- TiPtAg (I4mm, tetragonal): r²SCAN softest optical mode frequency at q = 0 (negative if unstable) 125.8 cm⁻¹